Calculations on InSbTe$_3$ (space group P2/m, monoclinic) with rev-vdW-DF2 yield a calculated E$_{gap}$ of 0.00 eV.
Calculations on VHf$_2$CN$_2$ (space group P3m1, trigonal) with HSE06 yield a calculated E$_{gap}$ of 0.00 eV.
Calculations on the (10-10) surface of Mg3RuRh2Sn3 (space group P-62m) (19.5 Å film) with HSE06 yield a calculated E$_{gap}$ of 0.00 eV.
With r2SCANh, we obtain for Ti$_2$F$_3$I$_3$ (space group Amm2, orthorhombic) a calculated E$_{gap}$ of 1.32 eV.
With HSE06, we obtain for ordered In$_{0.75}$Al$_{0.25}$P$_{0.25}$As$_{0.75}$ (space group Pmm2, orthorhombic) a calculated E$_{gap}$ of 1.03 eV.
With HSE06, we obtain for the Ti$_3$Zr$_3$GeSi$_2$(10$\bar{1}$0) surface (space group P$\bar{6}$2m, hexagonal) (18.2 Å thick film) a calculated E$_{gap}$ of 0.00 eV.
With HSE06, we obtain for the (100) surface of Y5SnSe4 (space group I4/m) (13.7 Å film) a calculated E$_{gap}$ of 0.00 eV.
Calculations on HfCu$_2$Rb$_2$Te$_4$ (space group C222, orthorhombic) with r²SCAN yield a calculated E$_{gap}$ of 1.61 eV.
With HSE06, we obtain for the CuRuMo$_2$(110) surface (space group P4mm, tetragonal) (6.7 Å thick film) a calculated E$_{gap}$ of 0.00 eV.
Calculations on ordered ZnSn$_{0.5}$Ge$_{0.5}$As$_2$ (space group I$\bar{4}$, tetragonal) with HSE06 yield a calculated E$_{gap}$ of 0.89 eV.
With HSE12s, we obtain for the ZnCuAuRh(110) surface (space group F$\bar{4}$3m, cubic) (6.4 Å thick film) a calculated E$_{gap}$ of 0.00 eV.
Calculations on the Pd$_3$AsSe(001) surface (space group C2/m, monoclinic) (6.4 Å thick film) with HSE03 yield a calculated E$_{gap}$ of 0.00 eV.